DFT results

Crystal, Space group, Case, Functional, Remark, Result
CuCoSnS4, Imma, -, DFT-r2SCAN, -, 1D u_rms(Cu) at 298 K 0.104 angstrom; 1D u_rms(Co) at 298 K 0.066 angstrom; 1D u_rms(Sn) at 298 K 0.078 angstrom; 1D u_rms(S) at 298 K 0.076 angstrom
Ca5In2Sb6, Pbam, -, r2SCAN+rVV10, -, phonon free energy Fph(50 K) 22 meV per atom; phonon free energy Fph(100 K) 16 meV per atom; phonon free energy Fph(200 K) -10 meV per atom; phonon free energy Fph(298 K) -47 meV per atom; phonon free energy Fph(600 K) -206 meV per atom; phonon free energy Fph(1000 K) -476 meV per atom
AgCuAl2S4, I-42m, electrons, r2SCAN + SOC, -, thermoelectric power at 300 K and a carrier density of 1e+18 cm⁻³ -319 uV/K; thermoelectric power at 300 K and a carrier density of 1e+19 cm⁻³ -140 uV/K; thermoelectric power at 300 K and a carrier density of 1e+20 cm⁻³ -38 uV/K
Sc2Te3, R-3, at a temperature of 600 K, r2SCAN+rVV10, -, "lattice contribution to the thermal conductivity along a within one grain of size 100 nm 1.4 W m-1 K-1; single-grain lattice thermal conductivity κl (b axis, 100 nm grain) 1.4 W m-1 K-1; lattice thermal conductivity κL of an individual 100 nm crystallite along the c axis 1.1 W m-1 K-1"
CaAg2O4, I41/a, electrons, HSE06 + SOC, -, thermoelectric power at 900 K and a carrier density of 1e+18 cm⁻³ -704 uV/K; thermoelectric power at 900 K and a carrier density of 1e+19 cm⁻³ -506 uV/K; thermoelectric power at 900 K and a carrier density of 1e+20 cm⁻³ -310 uV/K; thermoelectric power at 900 K and a carrier density of 1e+21 cm⁻³ -128 uV/K
CrSn(PO4)2, P21/m, at a temperature of 600 K, r2SCAN+U, -, "lattice contribution to the thermal conductivity along a within one grain of size 100 nm 1.8 W m-1 K-1; single-grain lattice thermal conductivity κl (b axis, 100 nm grain) 2.0 W m-1 K-1; lattice thermal conductivity κL of an individual 100 nm crystallite along the c axis 1.8 W m-1 K-1"
LuBi2O4Cl, P4/mmm, -, DFT-r2SCAN, -, ε(0) 23.2
BaTa4O11, R32, -, DFT-r2SCAN, -, volume per atom 13.2 Å³/atom
TiOBr, Pmmn, at a temperature of 300 K, r2SCAN+U+rVV10, -, third- to second-order force ratio F3/F2 in percent at classical thermal displacements 17; four-phonon scattering as a percentage of all scattering of heat-carrying phonons 17; percent of lattice heat conduction due to interband phonon tunneling 2
SbAs2P, Pm, at a temperature of 600 K, r2SCAN+rVV10, "metallic, and in good metals electrons carry most of the heat; the lattice part leaves out scattering by electrons, so may be too high", "lattice contribution to the thermal conductivity along a within one grain of size 100 nm 0.79 W m-1 K-1; single-grain lattice thermal conductivity κl (b axis, 100 nm grain) 5.0 W m-1 K-1; lattice thermal conductivity κL of an individual 100 nm crystallite along the c axis 1.4 W m-1 K-1"
CaPd(BO3)2, R-3, holes, HSE06 + SOC, -, thermoelectric power at 300 K and a carrier density of 1e+18 cm⁻³ 763 uV/K; thermoelectric power at 300 K and a carrier density of 1e+19 cm⁻³ 565 uV/K; thermoelectric power at 300 K and a carrier density of 1e+20 cm⁻³ 367 uV/K; thermoelectric power at 300 K and a carrier density of 1e+21 cm⁻³ 174 uV/K
Ca3La4O9, R3, electrons, HSE06 + SOC, -, thermoelectric power at 900 K and a carrier density of 1e+18 cm⁻³ -554 uV/K; thermoelectric power at 900 K and a carrier density of 1e+19 cm⁻³ -357 uV/K; thermoelectric power at 900 K and a carrier density of 1e+20 cm⁻³ -172 uV/K; thermoelectric power at 900 K and a carrier density of 1e+21 cm⁻³ -40 uV/K